CuIn3Sb2Te2 (space group P-4m2), V_Te^0; r2SCAN+rVV10; net magnetic moment of the vacancy supercell relative to the pristine supercell 0.00 Bohr magnetons
Ca3(BO3)As (10-12) surface (space group P63/mmc); band alignment in G0W0 (on r2SCAN's bands); G₀W₀ ionization energy (IE) of the lowest-energy facet 4.08 eV; electron affinity from one-shot GW 0.37 eV
Cs2AgNbSe4 (space group Fddd); hybrid DFT (HSE06); calculated E_gap 2.67 eV
Ga2SeS (space group P-3m1); HSE06+D3; volume per atom 22.2 A^3/atom